DFT results

crystal, space group, system, functional, N(E) within ~0.2 eV of EF [states/eV per atom]
Au7Zn2, P-31m, -, DFT (LDA), 0.248
PtPd2CoTe6, "R-3, No. 148", 1 GPa, r²SCAN+rVV10, 0.453